{"formula": "gaseous n-C6H14", "case": "name: hexane", "xc": "binary-encounter-Bethe (BEB) theory on Hartree-Fock orbitals with an ωB97M-V threshold", "remark": "not checked against measurements", "total electron ionization cross section at 100 eV [Å²]": 15.8, "total electron ionization cross section at 200 eV [Å²]": 12.5, "total electron ionization cross section at 500 eV [Å²]": 7.29, "total electron ionization cross section at 1000 eV [Å²]": 4.41}
{"formula": "gaseous BeH2", "case": "name: beryllium dihydride", "xc": "binary-encounter-Bethe (BEB) theory on Hartree-Fock orbitals with an ωB97M-V threshold", "remark": "not checked against measurements", "total electron ionization cross section at 100 eV [Å²]": 2.70, "total electron ionization cross section at 200 eV [Å²]": 1.97, "total electron ionization cross section at 500 eV [Å²]": 1.08, "total electron ionization cross section at 1000 eV [Å²]": 0.642}
{"formula": "gaseous AlH2(OiPr)", "case": "name: dihydrido(isopropoxo)aluminium", "xc": "binary-encounter-Bethe (BEB) theory on Hartree-Fock orbitals with an ωB97M-V threshold", "remark": "not checked against measurements", "total electron ionization cross section at 100 eV [Å²]": 12.6, "total electron ionization cross section at 200 eV [Å²]": 9.96, "total electron ionization cross section at 500 eV [Å²]": 5.83, "total electron ionization cross section at 1000 eV [Å²]": 3.53}
{"formula": "gaseous SiH3(OEt)", "case": "name: ethoxysilane", "xc": "binary-encounter-Bethe (BEB) theory on Hartree-Fock orbitals with an ωB97M-V threshold", "remark": "not checked against measurements", "total electron ionization cross section at 100 eV [Å²]": 10.4, "total electron ionization cross section at 200 eV [Å²]": 8.33, "total electron ionization cross section at 500 eV [Å²]": 4.90, "total electron ionization cross section at 1000 eV [Å²]": 2.97}
{"formula": "gaseous TiCl2(OH)2", "case": "name: dichlorodihydroxotitanium", "xc": "binary-encounter-Bethe (BEB) theory on Hartree-Fock orbitals with an ωB97M-V threshold", "remark": "not checked against measurements; Hartree-Fock's electronic state may differ from DFT's", "total electron ionization cross section at 100 eV [Å²]": 12.1, "total electron ionization cross section at 200 eV [Å²]": 9.91, "total electron ionization cross section at 500 eV [Å²]": 5.98, "total electron ionization cross section at 1000 eV [Å²]": 3.67}
{"formula": "gaseous ZnCl2(NHMe2)", "case": "name: dichloro(dimethylamine)zinc", "xc": "binary-encounter-Bethe (BEB) theory on Hartree-Fock orbitals with an ωB97M-V threshold", "remark": "not checked against measurements", "total electron ionization cross section at 100 eV [Å²]": 16.5, "total electron ionization cross section at 200 eV [Å²]": 13.3, "total electron ionization cross section at 500 eV [Å²]": 8.04, "total electron ionization cross section at 1000 eV [Å²]": 4.98}
{"formula": "gaseous GeH3(iPr)", "case": "name: isopropylgermane", "xc": "binary-encounter-Bethe (BEB) theory on Hartree-Fock orbitals with an ωB97M-V threshold", "remark": "not checked against measurements", "total electron ionization cross section at 100 eV [Å²]": 12.1, "total electron ionization cross section at 200 eV [Å²]": 9.30, "total electron ionization cross section at 500 eV [Å²]": 5.32, "total electron ionization cross section at 1000 eV [Å²]": 3.19}
{"formula": "gaseous SiH3(NCO)", "case": "name: (isocyanato)silane", "xc": "binary-encounter-Bethe (BEB) theory on Hartree-Fock orbitals with an ωB97M-V threshold", "remark": "not checked against measurements", "total electron ionization cross section at 100 eV [Å²]": 7.92, "total electron ionization cross section at 200 eV [Å²]": 6.44, "total electron ionization cross section at 500 eV [Å²]": 3.85, "total electron ionization cross section at 1000 eV [Å²]": 2.35}
{"formula": "gaseous 1-C4F8", "case": "name: octafluoro-1-butene", "xc": "binary-encounter-Bethe (BEB) theory on Hartree-Fock orbitals with an ωB97M-V threshold", "remark": "not checked against measurements", "total electron ionization cross section at 100 eV [Å²]": 12.3, "total electron ionization cross section at 200 eV [Å²]": 11.7, "total electron ionization cross section at 500 eV [Å²]": 7.97, "total electron ionization cross section at 1000 eV [Å²]": 5.13}
{"formula": "gaseous Sb(OH)3", "case": "name: trihydroxoantimony", "xc": "binary-encounter-Bethe (BEB) theory on Hartree-Fock orbitals with an ωB97M-V threshold", "remark": "not checked against measurements", "total electron ionization cross section at 100 eV [Å²]": 8.68, "total electron ionization cross section at 200 eV [Å²]": 7.27, "total electron ionization cross section at 500 eV [Å²]": 4.45, "total electron ionization cross section at 1000 eV [Å²]": 2.74}
{"formula": "gaseous Al(CH2SiMe3)Cl2", "case": "name: dichloro(trimethylsilylmethyl)aluminium", "xc": "binary-encounter-Bethe (BEB) theory on Hartree-Fock orbitals with an ωB97M-V threshold", "remark": "not checked against measurements", "total electron ionization cross section at 100 eV [Å²]": 21.8, "total electron ionization cross section at 200 eV [Å²]": 16.9, "total electron ionization cross section at 500 eV [Å²]": 9.67, "total electron ionization cross section at 1000 eV [Å²]": 5.80}
{"formula": "gaseous tBuF", "case": "name: tert-butyl fluoride", "xc": "binary-encounter-Bethe (BEB) theory on Hartree-Fock orbitals with an ωB97M-V threshold", "remark": "not checked against measurements", "total electron ionization cross section at 100 eV [Å²]": 11.1, "total electron ionization cross section at 200 eV [Å²]": 9.13, "total electron ionization cross section at 500 eV [Å²]": 5.51, "total electron ionization cross section at 1000 eV [Å²]": 3.38}